RuNiBr6, sheet, on the lattice of RuNiCl6 | PBEsol | E$_{vac}$ − E$_{CBM}$: 5.33 eV
NaFeHf$_{2}$O$_{6}$ (#38) | r2SCAN (remark: not the ground state) | volumetric mass density: 6.462 g/cc | average nearest-neighbor distance: 2.011 angstrom | unit cell dimension a: 8.061 angstrom | cell parameter along the b axis: 5.594 angstrom | mean distance between the sodium site and the 20 closest atoms: 3.286 angstrom
FePt$_{2}$Pd (#123) | PBEsol (remark: not the ground state) | heat of formation: -0.15 eV per atom
zinc oxide (ZnO) (#136), (001)-plane biaxial strain: +1% | PBEsol | strain perpendicular to the (001) plane: -1.034 %
CdHgS$_{2}$ (#115) | r2SCAN | min. optical phonon freq. at Γ (imag. as negative): 30.64 cm^-1
CsPbI3 (I4/mcm), +1.2% uniaxial strain along [100] | PBEsol | computed bandgap: 1.30 eV
ScGa$_{2}$AlS$_{6}$ (#146) | MACE-MPA-0 (machine-learned potential) | min. optical phonon freq. at Γ (imag. as negative): 63.16 cm^-1
TiZr$_{2}$WSi$_{4}$ (#25) | revPBE (remark: doubtful: it includes the strain energy of another functional's geometry) | heat of formation: -0.38 eV per atom